First-principles data

Compound	Space group	System	Method	Remark	Result
β-Si3N4	P63/m	C on Si's site next to P on Si's site, charge 0, C1 symmetry, local vibrational mode: the 2nd highest of 4, mostly of atoms other than the defect's P and C, in a phonon gap	DFT (r2SCAN)	-	share of the mode's kinetic energy (on an N 1.69 Å from the defect's P, the highest in share of 3 such) 0.17; share of the mode's kinetic energy (on an N 1.69 Å from the defect's P, the 2nd highest in share of 3 such) 0.15; share of the mode's kinetic energy (on an N 1.46 Å from the defect's C) 0.13; share of the mode's kinetic energy (on the defect's P) 0.08; share of the mode's kinetic energy (on a nearby Si) 0.03; share of the mode's kinetic energy (on an N 1.69 Å from the defect's P, the 3rd highest in share of 3 such) 0.03
amorphous SiO2 with a surface OH density of 4.1 nm⁻²	-	surface O atom (bonded to H and Si, and to Hf of the adsorbate; donating an H bond to O; 0.4 Å below the adsorbate-free surface's top heavy atom; one of 2 alike) beside intact adsorbed HfI4, coverage 0.69 × 10¹⁴ cm⁻²	HSE06 ΔSCF on r2SCAN+rVV10 geometries	its lab check passed, but had no case like this; one small patch, and a learned potential made the glass; the surface is metastable, as it has a lower form	core-level O 1s binding energy (from the vacuum level of the adsorbate-free surface, calibrated to one measured line) 538.58 eV; core-level O 1s binding-energy shift (relative to the substrate's own line) 0.41 eV
interstitial hydrogen close to the interface between Al2O3 and Al0.25Ga0.75N(0001)	-	4.6 Å into the Al0.25Ga0.75N from interface 1, the Ga face, (0001), of Al0.25Ga0.75N against Al2O3, bonded to 1 N at charge +1, bonded to 1 Al + 2 Ga at charge -1	hybrid DFT (HSE06)	one site in one model; one charge is only metastable; the H stays a proton, with its electrons on the stack's own atoms; this method missed its lab check	transition level above valence band of Al0.25Ga0.75N (+1/0) 3.78 eV; transition level below conduction band of Al0.25Ga0.75N (+1/0) -0.07 eV; transition level above valence band of amorphous Al2O3 (+1/0) 3.99 eV; transition level below conduction band of amorphous Al2O3 (+1/0) 1.45 eV
NiCuSb2	P-3m1	single-crystalline, specularity parameter p = 0, average over crystal orientations	r2SCAN + a Boltzmann size-effect model	not checked against measurements; its bulk resistivity comes from a calculation that missed its lab check	thin-film resistivity at 295 K (5 nm thick) 21.4 μΩ cm; thin-film resistivity at 295 K (10 nm thick) 15.8 μΩ cm; thin-film resistivity at 295 K (20 nm thick) 12.7 μΩ cm; thin-film resistivity at 295 K (50 nm thick) 10.8 μΩ cm
bare (111) surface of Cu2O	-	ordered monolayer of the sulfonic acid C10H5F17O3S (R-SO3H → RSO3* + H*, R = 1H,1H,2H,2H-perfluorodecyl, H* on a surface anion), 2.15 molecules/nm², 2 per cell	rev-vdW-DF2	not checked against measurements; a non-stoichiometric surface may be more stable; includes a rearrangement of the surface	reaction energy per molecule (from the uncoated surface and the gas, negative if favourable) -2.68 eV; reaction energy per area (from the uncoated surface and the gas, negative if favourable) -5.8 eV/nm²
clean ruthenium (0001) surface	-	reaction [C6H15O3Si]* + Ru(dmbd)(CO)3 → [C6H15O3Si]Ru(dmbd)(CO)2* + CO (Ru(dmbd)(CO)3 = tricarbonyl(2,3-dimethylbutadiene)ruthenium) at a full inhibitor layer of trimethoxy(propyl)silane (bound by Si(nPr)(OMe)3 → SiC6H15O3* + ½ H2; 1.9 per nm²), 1.57 nm² supercell, gas pressure 10 Pa	transition-state theory on rev-vdW-DF2//r2SCAN+rVV10	not checked against measurements; with estimated vibrations	log10 of the net rate per site in s⁻¹, ignoring competing reactions (150 °C) -18.8; log10 of the net rate per site in s⁻¹, ignoring competing reactions (250 °C) -15.8; log10 of the net rate per site in s⁻¹, ignoring competing reactions (350 °C) -13.7
gas-phase dissociation Ir(C5Me5)(C2H4) → Ir(C5Me5) + C2H4	-	-	PBE0-D3(BJ)//ωB97X-D3(BJ)	not checked against measurements; a ground state's spin is unsure	bond dissociation energy at 0 K 3.08 eV
the gas-phase dissociative electron attachment e⁻ + Ni(allyl)2 → Ni(allyl) + allyl⁻	-	-	ωB97M-V//ωB97X-D3(BJ)	not checked against measurements	thermochemical threshold energy at 0 K 2.77 eV
P21/c monoclinic phase of HfO2 with Ba dopants at 6.25% of cation sites and charge-neutralizing O vacancies at 3.12% of sites	-	epitaxial constraint: polar phase (001), biaxial strain 0%, orientation of lowest energy for this phase, 1 SQS, Hf30Ba2O62	DFT-PBEsol	not checked against measurements	shortest edge of the pseudocubic cell 5.016 Å; middle edge of the pseudocubic cell 5.273 Å; longest edge of the pseudocubic cell 5.341 Å
amorphous multicomponent oxide with In, Ga and Zn cations in a mole ratio of 1:1:2	-	O atom (bonded to 1 Ga and 2 Zn; 3.08 Å from the defect) at an O vacancy holding two H (charge +2; as one H on metal and a hydroxyl; the missing O was bonded to 1 In, 1 Ga and 2 Zn; nearest metals In at 2.0 Å, Zn at 2.2 Å, Zn at 2.4 Å, Ga at 2.6 Å and Zn at 3.5 Å)	LAK on r2SCAN geometries	such values missed their lab check; a learned potential made the glass; includes a lasting rearrangement of the glass	quadrupole coupling C_Q of ¹⁷O 4.61 MHz
Al3Sc	Pm-3m	randomly placed Al atoms on Sc sites, 12.0 per 100 lattice sites, or 48% of the Sc sites, atoms at rest, averaged over directions	PBEsol + Kubo-Greenwood	not checked against measurements	residual resistivity 42.6 μΩ cm; residual resistivity per defect concentration 3.5 μΩ cm per % of sites
3C-carborundum	-	Si-site Zn, -2 charge state, excluding phonon scattering by free carriers	PBEsol (partly with r2SCAN force constants) + T-matrix and Boltzmann transport	the same calculation in r2SCAN missed its lab check on dopants that give free carriers; the defect's scattering is probably a little low; may not be converged in the phonon mesh	threshold defect concentration (lowering the lattice thermal conductivity at 300 K by 10%) 2.9e+18 cm⁻³; threshold defect concentration (lowering the lattice thermal conductivity at 300 K by 50%) 7.6e+19 cm⁻³
Pt2Ga	Pmma	crystal structure from r²SCAN, cell edges b, c, a in order of increasing length	HSE06 + Boltzmann transport with a constant relaxation time	the same calculation in r2SCAN missed its lab check on Hall coefficients for a constant mean free path	ordinary weak-field Hall coefficient at 295 K (negative if electron-like) (field along a) -30.4 ×10⁻¹⁰ m³/C; ordinary weak-field Hall coefficient at 295 K (negative if electron-like) (field along b) -33.4 ×10⁻¹⁰ m³/C; ordinary weak-field Hall coefficient at 295 K (negative if electron-like) (field along c) -3.97 ×10⁻¹⁰ m³/C; ordinary weak-field Hall coefficient at 295 K (negative if electron-like) (averaged over directions) -22.6 ×10⁻¹⁰ m³/C
a-InZnO (In:Zn = 1:2)	-	Zn atom (bonded to 4 O at 1.89 to 2.17 Å), pristine structure from quench run 2	DFT (r2SCAN)	such values missed their lab check; a learned potential made the glass	quadrupole coupling C_Q of ⁶⁷Zn 26.3 MHz; field-gradient asymmetry η 0.72
bare Cu(111)	-	inhibitor layer of butyltrihydroxysilane (bound by Si(nBu)(OH)3 → SiC4H11O3* + ½ H2), 1.48 nm² cell	rev-vdW-DF2//r2SCAN+rVV10	r2SCAN+rVV10 missed its lab check on layers' densities and losses	reaction energy per added molecule (from 4 to 4.7 per nm²) -1.24 eV; reaction energy per added molecule (from 4.7 to 5.4 per nm²) -0.71 eV; reaction energy per added molecule (from 5.4 to 6.1 per nm²) 3.33 eV
AsH3 on the TiN(111) surface with a full monolayer of O substituting for the next N layer	-	molecular adsorbate, areal density 1.08 nm⁻²	r2SCAN+rVV10	an idealized termination	net Bader charge on the adsorbate 0.02 e; work function change on adsorption -0.03 eV
germanium (Ge)	Fd-3m	substitutional Sb on the Ge site at the 90° Shockley partial dislocation, Burgers vector 1/6⟨112⟩, line along ⟨110⟩, glide plane (111), core structure: glide set, with the double-period reconstruction, one defect per 16.1 Å of line	dielectric-dependent r2SCAN hybrid on r2SCAN geometries	the same calculation in r2SCAN missed its lab check in Si; an electronic state is unsure	binding energy to the dislocation (positive if they attract, charge +1) 0.23 eV
the reaction HCHO* → CH2* + O* on Rh(211)	-	-	harmonic transition-state theory on r2SCAN+rVV10//rev-vdW-DF2	the same calculation in rev-vdW-DF2 missed its lab check on barriers; the slab's lower magnetic state isn't used	log10 of the forward rate constant in s⁻¹ (200 °C) 3.2; log10 of the forward rate constant in s⁻¹ (300 °C) 4.8; log10 of the forward rate constant in s⁻¹ (400 °C) 6.0; log10 of the backward rate constant in s⁻¹ (300 °C, per site at unit coverages) 1.6; log10 of the reaction probability per collision from the gas (300 °C) 0.0
bare TiN(100) versus amorphous SiO2 with 4.1 OH per nm²	-	initial uptake of bis(tert-butylimido)bis(dimethylamido)molybdenum after the inhibitor butylphosphonic acid (100 Pa; a full layer wherever it stays), precursor at 10 Pa	transition-state theory on r2SCAN+rVV10 (no better than guessing on published processes)	this method missed its lab check on sticking probabilities; first steps on ideal surfaces, not a film's selectivity; one patch of a glass that a learned potential made; the slab has a lower form; this approach missed its lab check on selectivity; uptake on SiO2 is rough; uptake on TiN(100) is rough	log10 of the uptake rate on TiN(100) over that on SiO2 (150 °C) -110.7; log10 of the uptake rate on TiN(100) over that on SiO2 (250 °C) -89.6; log10 of the uptake rate on TiN(100) over that on SiO2 (350 °C) -75.2
Mo(NtBu)2(NMe2)2 adsorbed on amorphous Al2O3 with 7.2 OH per nm²	-	molecular adsorbate, areal density 0.45 nm⁻²	r2SCAN+rVV10	one small patch, and a learned potential made the glass; the surface is metastable, as it has a lower form; at best metastable, as a reacted form is lower in r2SCAN+rVV10; a bond of the surface opens	net Bader charge on the adsorbate 0.06 e; vacuum level shift on adsorption -0.83 eV
SiH2OC(CH3)(CHC(CH3)(O))* on mixed Co/Si-terminated CoSi2(110)	-	-	RPBE//rev-vdW-DF2	the same calculation in rev-vdW-DF2 missed its lab check	formation energy (against CH4(g), H2O(g), SiH4(g) and H2(g)) 5.49 eV
gas-phase reaction Sb(nPr)Cl2 → SbCl2 + nPr	-	-	a collision-limit estimate on r2SCAN-D4//PBE0-D3(BJ)	not checked against measurements	log10 of an upper bound on the high-pressure rate constant in s⁻¹ (200 °C) -3.9; log10 of an upper bound on the high-pressure rate constant in s⁻¹ (300 °C) 0.2; log10 of an upper bound on the high-pressure rate constant in s⁻¹ (400 °C) 3.1
an adatom of B on free-standing monolayer 2H-MoS2	-	-	rev-vdW-DF2	the same atoms are lower as another defect; such values missed their lab check	transition level above valence band (+1/0) 0.92 eV; transition level below conduction band (+1/0) 0.80 eV; transition level relative to the vacuum level (+1/0) -5.24 eV; transition level above valence band (0/-1) 1.84 eV; transition level below conduction band (0/-1) -0.11 eV; transition level relative to the vacuum level (0/-1) -4.32 eV
NiCl2(10-14)	-	reaction Ni* + 2 Cl* + 2 HBr(g) → Ni vacancy + NiBr2(g) + 2 HCl(g) at a top Ni atom (originally bonded to 5 Cl), 1.44 nm² surface cell	RPBE//r2SCAN+rVV10	r2SCAN+rVV10 missed its lab check on which materials etch	overall reaction energy per atom removed 1.05 eV
Sigma 3 (55-1)/(117)[1-10] asymmetrical tilt GB in ZrN with the NaCl structure	-	-	DFT-PBEsol	not checked against measurements; a lower structure may exist	grain boundary energy 1.769 J/m²
electron-impact dissociative attachment of RhF2Cl gas forming RhFCl and F⁻	-	-	CCSD(T)//ωB97X-D3(BJ)	not checked against measurements	thermochemical threshold energy at 0 K -0.45 eV
c-diindium trioxide	-	F in an interstitial position	hybrid DFT (HSE06)	-	distance from the F atom to its nearest neighbour, In (charge +1) 2.27 Å; distance from the F atom to its nearest neighbour, In (charge 0) 2.14 Å; distance from the F atom to its nearest neighbour, In (charge -1) 2.23 Å
entrance-channel complex of the gas-phase MoO2Br2 + CH3OH → MoO(CH3O)(OH)Br2 addition	-	total electron spin 0	r2SCAN-D4//ωB97X-D3(BJ)	not checked against measurements	enthalpy at 298 K relative to the separated reactants -41.6 kJ/mol
gaseous NHiPr	-	name: isopropylaminyl radical	ωB97X-D3(BJ)	-	Hirshfeld spin population on the CH group 0.09; Hirshfeld spin population on the NH group 0.85
cadmium(II) telluride (CdTe)	F-43m	substitutional Ca solute on the Cd site at a coherent (111) twin boundary, twinned by rotation, not reflection, net charge 0	DFT (r2SCAN)	-	Bader charge of Ca (on the site nearest the fault plane) 1.47 e; distance from Ca to its nearest atom (on the site nearest the fault plane) 3.019 Å; Bader charge of Ca (far from the fault) 1.47 e; distance from Ca to its nearest atom (far from the fault) 3.018 Å; relaxation volume (far from the fault) 16.9 Å³
amorphous silicon oxycarbide with 9% C and no H (modelled as Si42C10O64)	-	reaction Si-O + HF → Si-F + H-O of one molecule with one Si-O bond, at one 1.67 Å bond picked for a low transition state, with the attacked Si bonded to 4 O, and the leaving O to 2 Si at an angle of 133° to the bond	rev-vdW-DF2 on r2SCAN+rVV10 geometries	barely checked against measurements; the glass is a bond-switching model; probably about 0.2 eV too low, to judge by coupled cluster on molecules	transition-state energy (relative to the free gas and the empty glass) 0.17 eV; activation barrier (from the molecule's lowest state beside the bond) 0.68 eV
2×1-reconstructed clean Si(001) surface at +1.5% biaxial in-plane strain	-	reaction SiH3CH3(g) → SiH2CH3* + H* (dissociative adsorption) at the two atoms of one dimer (bare Si and bare Si), 2.44 nm² surface cell	transition-state theory on HSE06-D3(BJ)//r2SCAN+rVV10	r2SCAN+rVV10 missed its lab check on barriers	log10 of the rate constant of crossing the barrier in s⁻¹ (from the adsorbed state, 800 °C) 10.9; log10 of the rate constant of crossing the barrier in s⁻¹ (from the adsorbed state, 1000 °C) 11.1